Simulation summary

| crystal | symmetry | method | result |
|---|---|---|---|
| SrGaB2S6 | R-3 | DFT-r2SCAN | ρ_calc 2.865 g/cc; mean distance to the closest neighbouring atom 1.991 angstrom; unit-cell parameter a 5.956 angstrom; cell parameter along the c axis 21.02 angstrom; mean S NN distance 1.807 angstrom |
| MgGdSc2Pt2 | C2/m | DFT-PBEsol | mean density of states in a window of roughly ±0.4 eV centred on E_F 0.846 states/eV per atom; spin polarisation near the Fermi level -11.39 %; maximum phonon frequency at Γ (simulation cell) 300.9 cm-1; maximum local spin moment 7.053 Bohr magnetons |